C$_{12}$H$_{16}$Br$_4$CuN$_2$ (#2) by HSE -> calculated E$_{gap}$ 2.27 eV
HfVCl6 (P-31c) by HSE -> calculated lowest direct bandgap 3.27 eV, calculated band gap with SOC 3.22 eV
LaNiCuSn2 (P4/nmm) by r²SCAN -> ω$_p$ 4.74 eV, √⟨v_F²⟩ 6.44 ×10⁵ m/s, bulk resistivity × electron mean free path 14.9 ×10⁻¹⁶ Ω m², ħω_p,min 3.94 eV, largest principal plasma frequency 5.09 eV, resistivity × MFP along the best axis 12.7 ×10⁻¹⁶ Ω m²
Ba$_4$MnAs$_4$ (#137) by r2SCAN+rVV10 -> electric field gradient (EFG) V$_{zz}$ at barium nuclei 5.22 ×10²¹ V/m², asymmetry parameter η of the Ba EFG tensor 0.16, magnitude of C$_Q$(Ba) 29.8 MHz, position of the highest-frequency peak in the barium NQR spectrum 15.0 MHz, electric field gradient (EFG) V$_{zz}$ at manganese nuclei 1.43 ×10²¹ V/m², asymmetry parameter η of the Mn EFG tensor 0.00